Computed values

formula & space group & system & theory & frequency below which heat is carried (50%) [cm-1] & frequency below which heat is carried (90%) [cm-1] \\
\hline
Sr3Se2S & P-3m1 & at 300 K & r2SCAN+rVV10 & 69 & 118 \\